Task: estimate the AM05 result for yttrium tantalum niobium oxide (Y<sub>2</sub>TaNbO<sub>8</sub>) [Immm, no. 71].
Answer: average volume per atom 13 Å³ per atom

Q: What does GGA-PBE give for a neutral missing Ta atom in tantalum titanium silicide (TaTiSi<sub>2</sub>) [Cmmm, no. 65] (32 atoms per supercell)?
A: The density of states N(E) averaged over approximately E<sub>F</sub> ± 0.4 eV is 0.593 states/eV per atom.

Q: What does SevenNet-l3i5 (machine-learned potential) give for the (11-20) surface of BaSrNF [R3m] (3.8 Å film)?
A: The surface energy is 0.4 J/m2.

Q: What does GGA-PBEsol give for the (0001) surface plane of indium gallium oxide (InGaO<sub>3</sub>) [R-3, no. 148] (14.1-Å-thick slab)?
A: The ionization potential (IP) is 6.2 eV.

Task: estimate the GGA-PBE result for the CaKCO<sub>3</sub>F(11-20) surface [P-6m2, no. 187] (12.9-Å-thick slab).
Answer: calculated lowest direct bandgap 3.938 eV

Task: estimate the GGA-PBEsol result for the neutral Al self-interstitial in AlGa<sub>2</sub>P<sub>2</sub>As [Cm, no. 8] (36 atoms per supercell).
Answer: maximum change in position of a host atom 0.158 Å

Task: estimate the LDA result for a neutral Si vacancy (site 2 of 3) in Sn2Si3Ge5 [Cm] (30-atom cell, from the pure elements) (remark: doubtful: it includes the strain energy of another functional's geometry).
Answer: energy of formation 1.6 eV

Q: What does r²SCAN+rVV10 give for a sheet of WMoSe4?
A: The E<sub>vac</sub> − E<sub>CBM</sub> is 3.9 eV.